DFT results

| crystal | system | method | remark | ¹⁷O QCC (C_Q) [MHz] |
|---|---|---|---|---|
| amorphous InGaZnO4 | O atom (bonded to 2 In, 1 Ga and 1 Zn; 2.81 Å from the defect) at interstitial H (charge +1; as a hydroxyl; nearest metals Ga at 2.5 Å, In at 2.7 Å, In at 2.8 Å, Ga at 3.1 Å and In at 3.1 Å) | HSE06 on r²SCAN geometries | such values missed their lab check; a learned potential made the glass | 2.39 |